Computed values

## orthorhombic gersdorffite (nickel arsenic sulfide)
BEEF-vdW results
DOS within ~0.4 eV of E_F: 0.547 states/eV per atom

## trigonal EuMg2Sb2 [P-3m1]
HSE results
DOS within ~0.4 eV of E_F: 0.008 states/eV per atom
largest atomic spin magnetic moment: 6.983 μB

## tetragonal Pt7ZnSi2 [I4/mmm], neutral Zn-on-Pt antisite (Zn_Pt) (12-fold site), calculated in a cell of 30 atoms
GGA-PBEsol results
DOS within ~0.4 eV of E_F: 0.353 states/eV per atom

## IrCo10Ni3 [P3m1], Mn substituting for Ni (site 2 of 3), 11.1% Mn
r²SCAN results
DOS within ~0.4 eV of E_F: 0.818 states/eV per atom
spin polarization ratio near the Fermi energy: -58.34 %
total magnetization of the cell: 64.11 μB
largest atomic spin magnetic moment: 3.534 μB

## tetragonal La2Au4GaSi3 [P-4m2], Ge dopant on a Si site (Ge_Si) (4-fold site), sublattice concentration 1/12
WC results
DOS within ~0.4 eV of E_F: 0.366 states/eV per atom

## orthorhombic Zr4V8W4C5N3 [Fmm2]
OFR2 results
DOS within ~0.4 eV of E_F: 0.472 states/eV per atom

## orthorhombic BaMg6Ag2Au2 [Amm2]
r²SCAN results
DOS within ~0.4 eV of E_F: 0.486 states/eV per atom
energy of mixing ΔE_mix (reference states: BaMg6Ag4 and BaMg6Au4, both in space group P-6m2): -11.99 meV atom⁻¹

## tetragonal Ca2Pd3AuSi4 [P-4m2], neutral interstitial C atom (C_i), calculated in a cell of 30 atoms
r²SCAN results
DOS within ~0.4 eV of E_F: 0.394 states/eV per atom

## TiPt4S3Se7 [Cm], Sb substituting for Se (site 5 of 7), 14.3% Sb
LDA results
DOS within ~0.4 eV of E_F: 0.247 states/eV per atom

## monoclinic In5Ga2Sn4 [C2/m]
HSE results
DOS within ~0.4 eV of E_F: 0.415 states/eV per atom

## Au2Ag3 [I4/mmm], In substituting for Ag (next to 8 Ag and 4 Au), 1 in 15
HSE results
DOS within ~0.4 eV of E_F: 0.224 states/eV per atom

## Y2PtNi3Si4 [P-4m2]
HSE results
DOS within ~0.4 eV of E_F: 0.364 states/eV per atom